Relaxed structures from a DFT study of interstitial O in Al4Sb3As (P-43m)

They can include metastable forms and reference structures, such as a clean host or a free molecule. Learned potentials proposed many of the starting structures, and made any amorphous part.

A periodic cell (Al24As6OSb18), relaxed in DD-RSH-CAM with forces of up to 0.11 eV/Å left:
49
Lattice="-6.0351 -6.0351 6.0351 -6.0351 6.0351 6.0351 -6.0351 0 -12.0703" pbc="T T T"
Sb -9.055 0.132 -9.005
Al -10.511 -1.475 -7.508
Al -7.447 1.523 -7.45
As -6.032 0.015 -6.058
Sb -8.983 -3.017 -6.038
As -11.944 -0.097 -6.016
Sb -9.056 3.048 -6.006
Al -10.599 -4.535 -4.594
Al -7.467 -1.424 -4.581
Al -10.635 1.489 -4.573
Al -4.593 1.459 -4.595
Sb -12.269 3.115 -3.246
Sb -12.041 -2.972 -3.011
Sb -15.069 -0.041 -2.988
Sb -9.054 0.033 -3.026
Sb -2.994 0.039 -3.025
Sb -5.954 -2.801 -2.914
Al -10.718 4.598 -1.58
Al -13.486 1.488 -1.505
Al -7.476 1.476 -1.466
Al -16.661 -1.434 -1.418
Al -10.602 -1.4 -1.427
Al -4.279 -1.323 -1.157
Sb -9.153 3.013 -0.086
Sb -9.043 -3 0.002
As -12.058 0.066 0.002
As -6.011 0.07 0.02
O -2.996 -1.631 0.131
Al -1.688 -1.192 1.225
Al -13.528 -1.382 1.433
Al -7.464 -1.411 1.412
Al -7.601 4.563 1.39
Al -4.587 1.533 1.462
Al -10.683 1.557 1.511
Sb -5.954 -2.956 2.937
Sb -12.083 -2.984 2.984
Sb -9.062 0.021 3.002
Sb -15.08 0.056 3.017
Sb -6.055 3.1 2.99
Al -7.418 -4.508 4.494
Al -7.206 1.282 4.505
Al -13.471 1.535 4.544
Al -10.628 -1.449 4.574
Sb -9.297 2.358 5.576
As -6.012 -5.935 5.986
Sb -9.025 -3.008 5.99
As -12.148 -0.055 6.009
Al -7.475 -1.457 7.468
Al -10.693 1.276 7.527

A periodic cell (Al24As6OSb18, charge -1, net moment 1 μB), relaxed in DD-RSH-CAM with forces of up to 0.17 eV/Å left:
49
Lattice="-6.0351 -6.0351 6.0351 -6.0351 6.0351 6.0351 -6.0351 0 -12.0703" pbc="T T T"
Al -7.584 1.459 -7.55
As -6.146 0.054 -6.058
As -12.099 -5.993 -5.982
Sb -9.068 -2.952 -6.044
As -12.036 -0.02 -6.015
Sb -9.061 3.018 -5.998
Al -10.635 -4.521 -4.588
Al -4.576 1.374 -4.628
Al -7.558 -1.361 -4.527
Al -10.61 1.437 -4.533
Sb -2.933 -0.179 -3.176
Sb -6.101 -3.046 -3.063
Sb -12.147 3.052 -3.075
Sb -12.067 -2.987 -2.982
Sb -8.95 0.201 -2.861
Al -4.535 -1.557 -1.556
Al -10.567 -1.391 -1.48
Al -10.785 4.702 -1.533
Al -13.533 1.483 -1.448
Al -16.608 -1.351 -1.319
Al -7.178 1.768 -1.055
As -5.976 -0.203 -0.085
Sb -9.338 3.116 -0.063
Sb -9.075 -3.045 -0.015
As -12.097 -0.017 -0.032
O -6.298 2.687 0.252
Al -4.99 1.762 1.142
Al -7.086 4.091 1.058
Al -13.506 -1.471 1.442
Al -7.448 -1.513 1.4
Al -10.69 1.429 1.422
Al -1.568 -1.371 1.467
Sb -8.957 0.064 2.91
Sb -3.195 0.2 2.857
Sb -12.006 -3.019 2.965
Sb -6.023 -3.046 3.02
Sb -15.104 0.005 2.978
Sb -5.987 3.101 3.263
Al -7.482 -4.668 4.514
Al -10.505 -1.414 4.466
Al -4.55 -1.384 4.507
Al -13.535 1.426 4.579
Al -7.455 1.428 4.636
As -12.006 -0.016 5.943
Sb -9.006 -3.025 5.959
Sb -9.055 2.982 6.032
Al -7.465 -1.477 7.464
Al -10.633 1.425 7.465
Sb -9.045 -0.005 9.044

A periodic cell (Al24As6OSb18, charge -2), relaxed in DD-RSH-CAM with forces of up to 0.19 eV/Å left:
49
Lattice="-6.0351 -6.0351 6.0351 -6.0351 6.0351 6.0351 -6.0351 0 -12.0703" pbc="T T T"
Al -7.479 1.39 -7.406
Sb -9.021 -3.023 -6.068
As -6.012 -0.057 -5.993
Sb -9.084 2.965 -6.025
Al -11.049 -4.282 -4.881
Al -7.477 -1.501 -4.572
Al -10.666 1.409 -4.585
Al -4.558 1.378 -4.514
Sb -6.103 3.003 -3.065
Sb -6.041 -3.028 -2.96
Sb -9.072 -0.035 -3.011
Sb -12.095 2.964 -2.983
Sb -2.883 0.144 -2.869
Sb -12.05 -3.003 -2.768
Al -4.522 -1.42 -1.484
Al -13.602 1.353 -1.499
Al -10.592 4.617 -1.518
Al -7.508 1.442 -1.446
Al -10.614 -1.397 -1.32
Sb -9.075 -3.047 0.041
As -6.07 -0.053 -0.027
Sb -9.081 3.029 -0.006
As -12.129 0.018 0.058
Al -4.663 1.402 1.433
Al -7.489 -1.493 1.454
Al -13.636 -1.423 1.486
Al -10.653 1.468 1.462
Al -7.566 4.614 1.504
Sb -2.952 0.023 2.942
Sb -15.254 0.156 2.871
Sb -5.997 -3.03 2.982
Sb -9.079 -0.02 3.01
Sb -6.088 2.971 3.003
Al -10.772 -1.4 4.538
Al -4.514 -1.436 4.512
Al -13.616 1.403 4.549
Al -7.502 1.412 4.609
Al -7.201 -4.283 4.998
Sb -9.323 -2.999 5.977
As -12.16 0.014 6.044
As -6.011 -0.048 5.992
Sb -9.1 2.96 6.048
As -5.988 5.813 5.971
O -6.304 -3.34 6.288
Al -7.179 -1.979 7.153
Al -10.603 1.343 7.528
Al -7.463 4.5 7.451
Sb -8.903 -0.202 8.873
Al -10.54 -1.512 10.5

A periodic cell (Al24As6OSb18, charge -1, net moment 1 μB), relaxed in HSE06 with forces of up to 0.18 eV/Å left:
49
Lattice="-6.0351 -6.0351 6.0351 -6.0351 6.0351 6.0351 -6.0351 0 -12.0703" pbc="T T T"
Sb -8.986 0.056 -8.805
Al -10.562 -1.489 -7.426
Al -7.44 1.533 -7.356
Sb -9.002 -3.051 -5.975
As -12.054 -0.048 -6.048
As -6.035 0.006 -5.987
Sb -9.105 3.081 -6.016
Al -10.63 -4.607 -4.592
Al -4.559 1.428 -4.585
Al -10.684 1.482 -4.611
Al -7.43 -1.481 -4.502
Sb -9.107 0.01 -3.07
Sb -2.958 0.006 -3.056
Sb -12.236 3.081 -3.147
Sb -12.077 -3.018 -3.019
Sb -5.87 -2.909 -2.867
Al -10.621 -1.437 -1.459
Al -13.53 1.46 -1.483
Al -7.592 1.509 -1.514
Al -10.718 4.613 -1.513
Al -4.277 -1.152 -1.058
As -6.24 0.055 -0.07
Sb -9.065 -3.032 -0.026
As -12.076 0.022 -0.015
Sb -9.147 3.049 -0.043
O -3.35 -0.262 0.268
Al -1.933 -1.06 1.089
Al -4.286 1.06 1.168
Al -13.536 -1.412 1.446
Al -7.521 -1.444 1.398
Al -7.471 4.513 1.449
Al -10.665 1.498 1.474
Sb -5.867 2.884 2.825
Sb -5.94 -2.945 2.921
Sb -12.078 -3.012 2.988
Sb -15.086 0.022 3.036
Sb -9.082 -0.021 2.972
Al -7.321 1.351 4.431
Al -7.426 -4.493 4.477
Al -4.669 4.539 4.521
Al -10.627 -1.446 4.581
Al -13.474 1.498 4.556
As -6.035 -5.986 5.962
Sb -9.025 -2.996 5.987
As -12.107 -0.032 6.02
Sb -8.925 2.737 5.962
Al -7.507 -1.452 7.477
Al -10.616 1.379 7.451
Sb -9.072 -0.028 9.07

A periodic cell (Al24As6OSb18, charge -1, net moment 1 μB), relaxed in DD-RSH-CAM with forces of up to 0.15 eV/Å left:
49
Lattice="-6.0351 -6.0351 6.0351 -6.0351 6.0351 6.0351 -6.0351 0 -12.0703" pbc="T T T"
Sb -8.986 0.055 -8.802
Al -10.562 -1.49 -7.421
Al -7.438 1.534 -7.354
Sb -9.001 -3.056 -5.972
As -12.056 -0.047 -6.046
As -6.037 0.002 -5.987
Sb -9.108 3.079 -6.014
Al -10.634 -4.611 -4.592
Al -4.562 1.424 -4.584
Al -10.688 1.482 -4.605
Al -7.427 -1.484 -4.499
Sb -12.243 3.087 -3.153
Sb -9.107 0.009 -3.07
Sb -2.956 0.005 -3.054
Sb -12.078 -3.017 -3.019
Sb -5.861 -2.905 -2.86
Al -10.621 -1.437 -1.457
Al -13.525 1.461 -1.484
Al -7.592 1.509 -1.515
Al -10.72 4.609 -1.515
Al -4.264 -1.141 -1.039
As -6.244 0.052 -0.069
Sb -9.066 -3.035 -0.023
As -12.076 0.022 -0.015
Sb -9.147 3.048 -0.042
O -3.354 -0.256 0.264
Al -1.953 -1.042 1.073
Al -4.28 1.047 1.158
Al -13.537 -1.412 1.444
Al -7.525 -1.444 1.4
Al -7.469 4.511 1.449
Al -10.666 1.497 1.475
Sb -5.857 2.878 2.817
Sb -5.936 -2.94 2.918
Sb -12.078 -3.012 2.988
Sb -15.086 0.021 3.037
Sb -9.083 -0.021 2.977
Al -7.316 1.353 4.427
Al -7.423 -4.487 4.471
Al -4.674 4.537 4.522
Al -10.63 -1.445 4.584
Al -13.473 1.501 4.554
As -6.041 -5.985 5.959
Sb -9.025 -2.997 5.987
As -12.11 -0.03 6.021
Sb -8.919 2.735 5.966
Al -7.509 -1.45 7.478
Al -10.617 1.378 7.451
Sb -9.075 -0.028 9.075

A periodic cell (Al24As6OSb18, charge -1, atomic moments summing to 0.5 μB), relaxed in r2SCAN+rVV10 with forces of up to 0.20 eV/Å left:
49
Lattice="-6.0351 -6.0351 6.0351 -6.0351 6.0351 6.0351 -6.0351 0 -12.0703" pbc="T T T"
Sb -8.988 0.06 -8.798
Al -10.561 -1.484 -7.416
Al -7.437 1.534 -7.35
Sb -8.999 -3.057 -5.969
As -12.055 -0.048 -6.042
As -6.032 0.006 -5.989
Sb -9.107 3.084 -6.013
Al -10.637 -4.616 -4.596
Al -4.559 1.422 -4.587
Al -10.692 1.487 -4.605
Al -7.429 -1.471 -4.504
Sb -12.249 3.101 -3.163
Sb -9.109 0.014 -3.07
Sb -2.959 0.006 -3.053
Sb -12.077 -3.018 -3.019
Sb -15.107 -0.024 -2.994
Sb -5.874 -2.909 -2.866
Al -10.624 -1.431 -1.456
Al -13.519 1.468 -1.488
Al -7.589 1.509 -1.514
Al -10.724 4.608 -1.514
Al -4.284 -1.155 -1.055
As -6.243 0.055 -0.073
Sb -9.066 -3.032 -0.025
As -12.076 0.027 -0.016
Sb -9.144 3.05 -0.043
O -3.351 -0.271 0.275
Al -1.932 -1.074 1.096
Al -4.288 1.055 1.169
Al -13.532 -1.405 1.443
Al -7.518 -1.442 1.392
Al -7.47 4.516 1.448
Al -10.662 1.497 1.472
Sb -5.865 2.881 2.822
Sb -5.934 -2.939 2.919
Sb -12.073 -3.011 2.985
Sb -15.087 0.019 3.038
Sb -9.081 -0.025 2.97
Al -7.317 1.344 4.431
Al -7.42 -4.491 4.476
Al -4.674 4.543 4.526
Al -10.627 -1.444 4.587
Al -13.475 1.494 4.56
Sb -8.934 2.729 5.95
As -6.043 -5.991 5.962
Sb -9.023 -3 5.988
As -12.111 -0.033 6.02
Al -10.62 1.374 7.447
Al -7.508 -1.448 7.477

A periodic cell (Al24As6OSb18, charge -1, atomic moments summing to 0.5 μB), relaxed in r2SCAN+rVV10 with forces of up to 0.23 eV/Å left:
49
Lattice="-6.0351 -6.0351 6.0351 -6.0351 6.0351 6.0351 -6.0351 0 -12.0703" pbc="T T T"
Al -7.447 1.43 -7.43
Sb -9.01 -3.017 -6.115
As -6 -0.018 -6.007
Sb -9.058 2.975 -6.038
Al -11.024 -4.275 -4.884
Al -7.464 -1.477 -4.604
Al -10.638 1.423 -4.601
Al -4.579 1.448 -4.533
Sb -6.122 3.056 -3.071
Sb -6.026 -2.987 -2.981
Sb -9.048 -0.008 -3.023
Sb -12.062 2.994 -3.016
Sb -2.925 0.181 -2.866
Sb -12.021 -2.934 -2.77
Al -4.538 -1.398 -1.462
Al -13.525 1.372 -1.524
Al -10.594 4.652 -1.521
Al -7.494 1.473 -1.446
Al -10.581 -1.345 -1.318
Sb -9.064 -3.007 0.037
As -6.066 -0.022 -0.022
Sb -9.066 3.083 -0.015
As -12.096 0.056 0.052
Al -4.656 1.431 1.416
Al -10.631 1.514 1.45
Al -7.465 -1.478 1.452
Al -13.634 -1.369 1.45
Al -7.548 4.667 1.501
Sb -2.912 0.075 2.902
Sb -15.259 0.189 2.866
Sb -5.961 -3.023 2.975
Sb -9.067 0.005 2.988
Sb -6.093 2.989 2.975
Al -4.468 -1.401 4.465
Al -10.792 -1.332 4.504
Al -13.619 1.47 4.524
Al -4.519 4.482 4.47
Al -7.487 1.422 4.582
Al -7.196 -4.298 4.964
Sb -9.346 -2.939 5.942
As -5.969 -0.02 5.949
As -5.961 5.829 5.944
As -12.184 0.058 6.009
Sb -9.064 2.987 6.018
O -6.317 -3.343 6.292
Al -7.123 -1.922 7.112
Al -10.608 1.378 7.44
Al -7.438 4.526 7.427
Sb -8.95 -0.183 8.874
